1. Nb2TiVS5O3 in Cm: r2SCAN meta-GGA E<sub>form</sub> -1.7 eV atom⁻¹
2. Sn<sub>2</sub>Sb<sub>2</sub>Se<sub>5</sub> in P-3m1, #164: r²SCAN+rVV10 E<sub>form</sub> -0.3 eV atom⁻¹ [experiment: Sn2Sb2Se5 (phase not stated): formation enthalpy = -338.6 kJ/mol (298 K, EMF)]
3. ordered Ba<sub>0.5</sub>Sr<sub>0.5</sub>Cd<sub>0.5</sub>Hg<sub>1.5</sub> in R3m, #160: AM05 (remark: doubtful: it includes the strain energy of another functional's geometry) E<sub>form</sub> -0.4 eV atom⁻¹
4. In<sub>8</sub>AuPd<sub>6</sub> in R-3, #148: BEEF-vdW (remark: doubtful: it includes the strain energy of another functional's geometry) E<sub>form</sub> -0.4 eV atom⁻¹
5. Mg12Zn2AlGa in P4/mmm: r2SCAN meta-GGA E<sub>form</sub> 0.0 eV atom⁻¹
6. AuHfN in Pmmn, #59: DFT-LDA (remark: doubtful: it includes the strain energy of another functional's geometry) E<sub>form</sub> -1.3 eV atom⁻¹
7. Cr4N in Fdd2: GGA-PBEsol E<sub>form</sub> -0.2 eV atom⁻¹
8. Sr3AlGaAs4 in Cm: PET-OMat-S (machine-learned potential) E<sub>form</sub> -0.9 eV atom⁻¹
9. Al<sub>5</sub>CuNi<sub>4</sub> in P4/mmm, #123: GGA-PBEsol E<sub>form</sub> -0.6 eV atom⁻¹
10. Sn<sub>2</sub>PbK<sub>2</sub>Se<sub>4</sub> in C2/m, #12: MACE-MPA-0+D3(BJ) (machine-learned potential) E<sub>form</sub> -0.8 eV atom⁻¹
11. SnAlTi<sub>6</sub>C<sub>2</sub> in Fm-3m, #225: DFT-LDA E<sub>form</sub> -0.7 eV atom⁻¹
12. BiTeSe<sub>4</sub> in P2/m, #10: r2SCAN meta-GGA (remark: doubtful: it includes the strain energy of another functional's geometry) E<sub>form</sub> -0.1 eV atom⁻¹
13. Ni<sub>2</sub>Ru<sub>2</sub>CoRh in Cm, #8: r2SCAN meta-GGA E<sub>form</sub> 0.1 eV atom⁻¹
14. CdK<sub>2</sub>GeSe<sub>2</sub>S<sub>2</sub> in C2, #5: SCAN (remark: doubtful: it includes the strain energy of another functional's geometry) E<sub>form</sub> -1.0 eV atom⁻¹
15. V<sub>2</sub>NbC<sub>2</sub> in R-3m, #166: r2SCAN meta-GGA E<sub>form</sub> -0.6 eV atom⁻¹
16. Si2CGe in Fmm2: HSE06 hybrid DFT (remark: doubtful: it includes the strain energy of another functional's geometry) E<sub>form</sub> 0.4 eV atom⁻¹
17. CuNaRb<sub>2</sub>F<sub>6</sub> in Fm-3m, #225: SevenNet-l3i5 (machine-learned potential) E<sub>form</sub> -2.4 eV atom⁻¹
18. La4RuCu2Au in Pmm2: DFT-LDA (remark: doubtful: it includes the strain energy of another functional's geometry) E<sub>form</sub> -0.3 eV atom⁻¹
19. Y2ScAu2 in P4/mbm: HSE06 hybrid DFT (remark: doubtful: it includes the strain energy of another functional's geometry) E<sub>form</sub> -0.7 eV atom⁻¹
20. ZrTi3Ge2 in Fmm2: AM05 (remark: doubtful: it includes the strain energy of another functional's geometry) E<sub>form</sub> -0.6 eV atom⁻¹
21. MgIr2In in Fm-3m: r²SCAN+SOC (remark: doubtful: it includes the strain energy of another functional's geometry) E<sub>form</sub> -0.3 eV atom⁻¹
22. Cs<sub>3</sub>Cl<sub>2</sub>Br in P-3m1, #164: GGA-PBEsol E<sub>form</sub> -2.0 eV atom⁻¹
23. InSc<sub>2</sub>Y<sub>3</sub>N<sub>6</sub> in Pmm2, #25: GGA-PBEsol E<sub>form</sub> -1.6 eV atom⁻¹
24. Co3Sn4 in R-3m: HSE06 hybrid DFT (remark: doubtful: it includes the strain energy of another functional's geometry) E<sub>form</sub> 0.3 eV atom⁻¹